DFT results

crystal & space group & functional & rigidity modulus [GPa] & modulus of elasticity [GPa] \\
\hline
monoclinic LiNi$_{2}$H$_{3}$P$_{4}$O$_{14}$ & Cc & r2SCAN+U & 41 & 101 \\
tetragonal ZnSb$_{2}$O$_{4}$ & P4$_{2}$/mbc & r2SCAN meta-GGA & 18 & 49 \\